Calculated properties

Crystal, Symmetry, Functional, Linear dichroism at the N 1s absorption edge [Mb], BSE core-exciton binding energy of the first N K-edge peak [eV]
(NO₂)H₄F₅, "C2, no. 5", BSE on r2SCAN, 22.801, 9.3
CNBr, "Pmmn, no. 59", BSE on r2SCAN, 14.990, 4.8